Calculated properties

Calculations on O atoms randomly occupying interstitial sites in zirconium disilicide (Cmcm, orthorhombic) (c = 5.9/100 per lattice site) with PBEsol yield a typical nearest-neighbour O–O separation of 3.76 Å, a typical nearest-neighbor distance from O to Zr of 2.11 Å, a typical nearest-neighbor distance from O to Si of 1.66 Å, a typical nearest-neighbour Zr–Zr separation of 3.60 Å, a typical nearest-neighbor distance from Zr to Si of 2.69 Å and a typical nearest-neighbour Si–Si separation of 2.41 Å.